Be4Te3Se [Amm2] by r2SCAN+D3(BJ)-ATM => ΔH_f -0.47 eV per atom